Computed values

Ca₂(O₂)F₂ (C2/m)
functional: r²SCAN
mass per unit volume: 3.18 g/cm3
signed distance to the hull of all other phases (positive above): 5 meV per atom
cohesive energy (E_coh): 5.13 eV/atom

BaV₁₀O₁₇ (C2/c)
functional: r2SCAN+U
mass per unit volume: 5.03 g/cm3
signed distance to the hull of all other phases (positive above): -3 meV per atom

elpasolite Rb₂KScF₆ (Fm3̄m)
functional: r²SCAN
mass per unit volume: 3.34 g/cm3
signed distance to the hull of all other phases (positive above): 10 meV per atom
cohesive energy (E_coh): 4.72 eV/atom

Be4SbO7 (F-43m)
functional: r²SCAN
mass per unit volume: 4.00 g/cm3
signed distance to the hull of all other phases (positive above): 51 meV per atom
cohesive energy (E_coh): 5.48 eV/atom
N(EF): 0.30 per eV per atom

Zr3Ti2Si3 (P63/mcm)
functional: r²SCAN
mass per unit volume: 5.37 g/cm3
signed distance to the hull of all other phases (positive above): -4 meV per atom
cohesive energy (E_coh): 5.95 eV/atom
N(EF): 0.40 per eV per atom

CaLa₂Bi₂ (P4/mbm)
functional: r²SCAN
mass per unit volume: 7.13 g/cm3
signed distance to the hull of all other phases (positive above): 9 meV per atom
cohesive energy (E_coh): 3.98 eV/atom
N(EF): 0.29 per eV per atom

Ba₂NF (R3̄m)
functional: r2SCAN+rVV10
mass per unit volume: 5.68 g/cm3
signed distance to the hull of all other phases (positive above): -16 meV per atom
cohesive energy (E_coh): 4.56 eV/atom

Dy₂PdGe (P2₁/m)
functional: r²SCAN
mass per unit volume: 9.21 g/cm3
signed distance to the hull of all other phases (positive above): 16 meV per atom
N(EF): 0.20 per eV per atom

Sr₂CoRuO₆ (C2/m)
functional: r2SCAN+U
mass per unit volume: 5.98 g/cm3
signed distance to the hull of all other phases (positive above): -4 meV per atom

LaPdBi (F-43m)
functional: r2SCAN+rVV10
mass per unit volume: 9.23 g/cm3
signed distance to the hull of all other phases (positive above): -83 meV per atom
cohesive energy (E_coh): 4.83 eV/atom

lithium tin trichloride (R3c)
functional: r²SCAN
mass per unit volume: 3.01 g/cm3
signed distance to the hull of all other phases (positive above): 7 meV per atom
cohesive energy (E_coh): 3.25 eV/atom

Ta₂GaC MAX phase
functional: r²SCAN
mass per unit volume: 13.00 g/cm3
signed distance to the hull of all other phases (positive above): -11 meV per atom
cohesive energy (E_coh): 7.17 eV/atom
N(EF): 0.38 per eV per atom
observed: density 13.05 g/cm³ (theoretical density from lattice parameters)

NiZnAl₄ (I4₁/amd)
functional: r²SCAN
mass per unit volume: 4.01 g/cm3
signed distance to the hull of all other phases (positive above): 9 meV per atom
cohesive energy (E_coh): 3.68 eV/atom
N(EF): 0.30 per eV per atom

paraelectric antimony sulfide iodide
functional: r2SCAN+rVV10
mass per unit volume: 5.17 g/cm3
signed distance to the hull of all other phases (positive above): -39 meV per atom
cohesive energy (E_coh): 2.82 eV/atom
observed: density 5.33 g/cm³ (308 K, X-ray)

Ta₂Co (I4/mcm)
functional: r²SCAN
mass per unit volume: 15.23 g/cm3
signed distance to the hull of all other phases (positive above): -39 meV per atom
cohesive energy (E_coh): 7.06 eV/atom
N(EF): 0.80 per eV per atom

lithium zinc thiophosphate (I4̄)
functional: r²SCAN
mass per unit volume: 2.73 g/cm3
cohesive energy (E_coh): 3.38 eV/atom

CaCoN (P4₂/mmc)
functional: r²SCAN
mass per unit volume: 4.20 g/cm3
signed distance to the hull of all other phases (positive above): -21 meV per atom
cohesive energy (E_coh): 4.58 eV/atom

CsNa2PrSb2O6 (P-3)
functional: r2SCAN+rVV10
mass per unit volume: 4.66 g/cm3

Mn2TiO6 (P-31m)
functional: r2SCAN+U
mass per unit volume: 4.92 g/cm3
signed distance to the hull of all other phases (positive above): 27 meV per atom

nickel hydrazinium sulfate (P1̄)
functional: r2SCAN+rVV10
mass per unit volume: 2.55 g/cm3
signed distance to the hull of all other phases (positive above): 90 meV per atom
cohesive energy (E_coh): 3.93 eV/atom

CuNi₃O₆ (Cmmm)
functional: r²SCAN
mass per unit volume: 6.13 g/cm3
signed distance to the hull of all other phases (positive above): 37 meV per atom
cohesive energy (E_coh): 4.42 eV/atom
N(EF): 0.16 per eV per atom

ZrFe₆Ge₆ (P6/mmm)
functional: r²SCAN
mass per unit volume: 7.92 g/cm3
signed distance to the hull of all other phases (positive above): -15 meV per atom
cohesive energy (E_coh): 4.59 eV/atom
N(EF): 0.19 per eV per atom

Ba₂ZnAs₂ (Ibam)
functional: r2SCAN+rVV10
mass per unit volume: 5.38 g/cm3
signed distance to the hull of all other phases (positive above): -58 meV per atom
cohesive energy (E_coh): 3.62 eV/atom

Cu₂BeSnTe₄ (I4̄2m)
functional: r²SCAN
mass per unit volume: 5.84 g/cm3
signed distance to the hull of all other phases (positive above): 24 meV per atom
N(EF): 0.07 per eV per atom

ZrTi₂O (Cmmm)
functional: r²SCAN
mass per unit volume: 5.69 g/cm3
signed distance to the hull of all other phases (positive above): -33 meV per atom
cohesive energy (E_coh): 6.03 eV/atom
N(EF): 0.57 per eV per atom

Mg₂GeSiN₄ (Pc)
functional: r2SCAN+rVV10
mass per unit volume: 3.84 g/cm3
signed distance to the hull of all other phases (positive above): 3 meV per atom
cohesive energy (E_coh): 5.07 eV/atom

TiPN₃ (C2/c), without spin polarization
functional: r²SCAN
mass per unit volume: 3.83 g/cm3
cohesive energy (E_coh): 5.58 eV/atom

Rb₃MnO₃ (P2₁/c)
functional: r2SCAN+U
mass per unit volume: 4.19 g/cm3
signed distance to the hull of all other phases (positive above): -48 meV per atom

Zr₃AlO (Cmcm)
functional: r²SCAN
mass per unit volume: 6.10 g/cm3
signed distance to the hull of all other phases (positive above): 3 meV per atom
cohesive energy (E_coh): 6.11 eV/atom
N(EF): 0.48 per eV per atom

Hf₂TiN₃ (I4/mmm)
functional: r²SCAN
mass per unit volume: 11.21 g/cm3
signed distance to the hull of all other phases (positive above): 31 meV per atom
cohesive energy (E_coh): 7.19 eV/atom
N(EF): 0.34 per eV per atom

LaCdTl (P63/mmc)
functional: r²SCAN
mass per unit volume: 8.89 g/cm3
signed distance to the hull of all other phases (positive above): 57 meV per atom
N(EF): 0.50 per eV per atom

HfMo₂ (Fd3̄m)
functional: r²SCAN
mass per unit volume: 11.43 g/cm3
signed distance to the hull of all other phases (positive above): -117 meV per atom
cohesive energy (E_coh): 6.04 eV/atom
N(EF): 0.47 per eV per atom
observed: HfMo2 (phase not stated): density 11.5 g/cm³ (approximate)